Task: estimate the PBEsol result for CoCu₆ (R3̄).
Answer: density of states within about 0.4 eV of the Fermi level 0.648 states/eV per atom, spin polarisation near the Fermi level -48.51 % and largest spin moment on one atom 1.321 μB

Task: estimate the r²SCAN-L result for the neutral Ru vacancy in SrPdRuGe₂ (I4̄m2) (calculated in a cell of 25 atoms).
Answer: density of states within about 0.4 eV of the Fermi level 0.410 states/eV per atom

Q: What does r2SCAN give for Al-site W (next to 8 Al and 4 Ti) in r-TiAl₂ (substituted fraction x = 1/16)?
A: The density of states within about 0.4 eV of the Fermi level is 0.458 states/eV per atom.

Task: estimate the HSE06 result for Al-site Cd in In₃Ga₃Al₂N₈ (C222) (substituted fraction x = 1/4).
Answer: calculated widest gap near the Fermi level 1.793 eV and calculated gap between filled and empty levels 0.000 eV

Q: What does HSE06+SOC give for Cs₂SnBr₂Cl₄ (I4/mmm) (remark: doubtful)?
A: The calculated widest gap near the Fermi level is 3.205 eV.

Q: What does HSE06 give for the (110) surface of LaYS3 (P21/m) (10.6 Å film)?
A: The calculated band gap is 2.40 eV.

Task: estimate the HSE06 result for Y₆BS₅ (100) (C2/m) (thickness t = 9.4 Å).
Answer: calculated band gap 0.00 eV

Q: What does HSE06 give for B-site Ga (site 4 of 4) in W₃CrB₄ (P1) (substituted fraction x = 1/16)?
A: The density of states within about 0.4 eV of the Fermi level is 0.288 states/eV per atom.